1. AlSiTe3 in P-31m: r²SCAN+rVV10 shear elastic modulus 18 GPa, E 45 GPa
2. DyMn2Si2 in No. 139: r2SCAN shear elastic modulus 90 GPa, E 219 GPa
3. Ca2LuY2Co5C5 in No. 115: r2SCAN shear elastic modulus 60 GPa, E 154 GPa
4. Ni5Pt2 in No. 12: r2SCAN shear elastic modulus 91 GPa, E 240 GPa
5. Mn2B5 in C2/m: PBEsol shear elastic modulus 232 GPa, E 552 GPa
6. FePdAu2 in No. 123: r2SCAN shear elastic modulus 39 GPa, E 109 GPa
7. Os2TaAl in No. 164: r2SCAN shear elastic modulus 156 GPa, E 396 GPa
8. V3PdAu2 in No. 59: r2SCAN shear elastic modulus 55 GPa, E 144 GPa